Simulation summary

Formula, Space group, Theory, Remark, Mixing enthalpy with respect to C2/m Ba₂Cu₂HfS₅ and C2/m Ba₂Cu₂HfSe₅ [meV atom⁻¹]
Ba₂Cu₂HfSe₃S₂, C2/m, LDA, doubtful: it includes the strain energy of another functional's geometry, 6.063